formula & case & method & remark & bond length Rh-H [Å] & shortest bond length Rh-Rh [Å] & longest bond length Rh-Rh [Å] & bond length Rh-Si (to the adsorbate) [Å] \\
\hline
bare Rh(111) slab & surface Rh atom (bonded to H and 9 Rh, and to Si of the adsorbate; 0.1 Å above the adsorbate-free surface's top heavy atom) beside reacted SiH2 (split into SiH (on Rh) and H (on Rh)), coverage 1.01 per nm² & r²SCAN+rVV10 & other products may be lower & 1.79 & 2.68 & 2.78 & 2.29 \\